First-principles data

| Compound | Space group | Theory | Absorption cross section per unit volume of a small sphere in water from 400 to 700 nm [μm²/μm³] | Absorption cross section per unit volume of a small sphere in water from 700 to 1350 nm [μm²/μm³] |
|---|---|---|---|---|
| CeScSi-type GdTiGe | - | r²SCAN | 15 | 5.2 |
| Pd2ZnSi | Cmcm, #63 | r²SCAN | 19 | 5.3 |
| VNi9Si2 | P4/mmm | r²SCAN | 12 | 2.5 |
| SrPd2InGe | P4/nmm | r²SCAN | 36 | 4.7 |
| PtAu2In2Bi2 | C2/m, #12 | r2SCAN+rVV10 | 13 | 3.3 |
| anti-ThCr2Si2-type Er2BiO2 | - | r²SCAN | 29 | 2.3 |
| Lu2Pt | Pnma, #62 | r²SCAN | 20 | 7.8 |
| CaAu2 | Imma, #74 | r²SCAN | 25 | 11 |